DFT results

According to r2SCAN, CaCF [C2/m] has a mean atoms-in-molecules (AIM) charge on Ca of 1.63 e, a mean atoms-in-molecules (AIM) charge on C of -0.78 e and a mean atoms-in-molecules (AIM) charge on F of -0.86 e.